We ran PBEsol on KAsS2 [P-3m1] and found that its energy of formation is -0.6 eV/atom. We ran HSE06 on CuZn$_{5}$ [#155] and found that its energy of formation is -0.1 eV/atom. We ran vdW-DF-C09 on CaLaPtCu [P3m1] and found that its energy of formation is -0.5 eV/atom. We ran PBEsol on NbRhSi [F-43m] and found that its energy of formation is -0.7 eV/atom. When BaMg$_{4}$Ga$_{2}$Si [#123] is calculated with PBEsol, the energy of formation is -0.3 eV/atom. When ordered MgS$_{0.75}$Te$_{0.25}$ [#8] is calculated with PBEsol, the energy of formation is -1.2 eV/atom. When ordered In$_{0.75}$Ga$_{0.25}$Te [#160] is calculated with r2SCAN+D3(BJ), the energy of formation is -0.4 eV/atom. We ran LDA on PbZn$_{3}$Hg$_{2}$S$_{5}$Se [#8] and found that its energy of formation is -0.6 eV/atom.